DFT results

Crystal & Symmetry & Method & Calculated energy gap [eV] \\
\hline
In3GaAl2Sb6 & Pmm2 & HISS & 1.30 \\